| compound | space group | system | theory | remark | result | experiment |
|---|---|---|---|---|---|---|
| NbRuCo₃Cu₃ | P4̄m2 | - | SevenNet-l3i5 (machine-learned potential) | without LO-TO splitting | highest-frequency Γ mode without LO–TO splitting 241 1/cm | - |
| ScNbC2 | P4/mmm | - | r2SCAN | - | frequency of the lowest Γ-point optical mode (negative values denote imaginary frequencies) 109.3 1/cm | - |
| Cu₃SSe₂ | P4/nmm | - | rev-vdW-DF2 | - | calculated electronic band gap 0.00 eV | - |
| InS | I4/mcm | - | r2SCAN | - | E_form -0.58 eV atom⁻¹ | InS (Pnnm): formation enthalpy -32 kcal/mol (298 K) |
| ScPO4 | I-4 | +2.4% biaxial strain in the (001) plane | PET-OMAD-S (machine-learned potential) | without LO-TO splitting | highest-frequency Γ mode without LO–TO splitting 1052 1/cm | - |
| W₂S₃Se | - | 2D form, +3% uniaxial strain along a shortest lattice vector | LDA | - | in-plane lateral strain -0.632 % | - |
| W4S3Se5 | P3m1 | -2% biaxial strain in the (0001) plane | rev-vdW-DF2 | - | calculated smallest direct gap 1.315 eV | - |
| GeScSbSe4 | - | sheet | rev-vdW-DF2 | doubtful | IP 6.01 eV | - |
| hcp Au | - | - | EAM (force field) | - | bulk modulus B_0 166 GPa | Au (Fm-3m): bulk modulus 171 GPa (isothermal) |
| CeNi₂SiGe | I4mm | - | SevenNet-l3i5 (machine-learned potential) | - | volume 16.1 Å³/atom | - |
| PbCdH4 | P4/mmm | at 4 GPa | WC | - | calculated electronic band gap 0.00 eV | - |
| SiSn | P3m1 | - | PBE | - | volume 27.9 Å³/atom | - |
| YScInAlO₆ | R3 | +3% uniaxial strain along [1-100] | PBE | - | strain energy 5.942 meV/atom; stress along the uniaxial loading direction (positive for tension) 5.322 GPa | - |
| Sn2S3Se | P-3m1 | - | PBE+D3(BJ) | doubtful: it relaxed to a cell whose proportions differ from the given one's by over 8% | volume 22.2 Å³/atom | - |
| BiSbSeTe₂ | Cm | +3% biaxial strain in the (001) plane | r²SCAN+D3(BJ) | - | lattice parameter a 21.12 Å; lattice constant b 4.382 Å; cell length c 7.243 Å; density 6.675 g/cm3; mean nearest-neighbor separation 2.973 Å; shortest Te–neighbor distance in the first coordination shell 2.958 Å | - |
| TiSiC₂ | P6₃mc | -3% biaxial strain in the (0001) plane, other dimensions held | PBEsol | - | mean nearest-neighbor separation 1.880 Å; shortest Ti–neighbor distance in the first coordination shell 1.934 Å; longest Ti–X distance (X = first-shell neighbor) 2.067 Å | - |
| MgCdSe₂ | P4mm | - | rev-vdW-DF2 | - | volume 29.0 Å³/atom | - |
| Ti₃GaN₄ | Pm3̄m | on the lattice of ScTi3N4 | rSCAN | - | average DOS within approximately ±0.2 eV of the Fermi level 0.450 states/eV per atom | - |
| TaNbP₂ | Pmm2 | +0.5% uniaxial strain along [100] | PBE | - | average DOS within approximately ±0.2 eV of the Fermi level 0.182 states/eV per atom | - |
| TlVF₄ | C2/c | - | PBE+U | - | volume 16.5 Å³/atom | - |
| zinc-blende AlAs | F-43m | +1.5% uniaxial strain along [001] | HSE06@PBE | - | calculated electronic band gap 2.09 eV | unstrained AlAs (F-43m): band gap 2.16 eV (approximate) |
| PbAs₂Se₂Te₂ | R3̄m | - | LDA | doubtful: the gap is so narrow that the bands may be crossed or inverted | calculated electronic band gap 0.14 eV | - |
| Na2VNbO6 | Fm-3m | - | vdW-DF | doubtful | hole conductivity effective mass (directional harmonic mean) 1.594 m_e | - |
| YSc₅N₆ | Pmmm | -3% biaxial strain in the (001) plane | r2SCAN | - | strain energy 33.98 meV/atom; mean in-plane normal stress in the tension-positive convention -15.43 GPa | - |